Calculated properties

compound  space group  method  mean separation ⟨d⟩ between platinum and its 12 closest neighbors [Å]
Al4PtNiCo6Ir4  Fmmm, orthorhombic  PBEsol  2.636